Calculated properties

amorphous InGaZnO$_4$, Zn atom (bonded to 4 O; 3.80 Å from the defect) at an O vacancy (charge +2; the missing O was bonded to 2 Ga and 1 Zn; nearest metals Ga at 2.3 Å, Zn at 2.4 Å, Ga at 2.4 Å, Ga at 3.1 Å and In at 3.5 Å)
functional: DFT (r2SCAN)
remark: such values missed their lab check; a learned potential made the glass; the sign means little, as η is near 1
⁶⁷Zn NMR quadrupolar coupling parameter C_Q: 24.3 MHz
asymmetry parameter of the nuclear quadrupole interaction: 0.97